DFT results

At the r2SCAN level, BaSc2S4 (Cmcm) (at 600 K) shows a Λ_median of heat-carrying phonons of 8.0 nm, a median group velocity of heat-carrying phonons of 2.6 km/s and a thermal-conductivity-weighted median phonon lifetime of 3.3 ps. At the r²SCAN+rVV10 level, ordered Mg0.5Cd0.5Se (I-42d, #122) (T = 300 K) shows a Λ_median of heat-carrying phonons of 120 nm, a median group velocity of heat-carrying phonons of 1.9 km/s and a thermal-conductivity-weighted median phonon lifetime of 54 ps.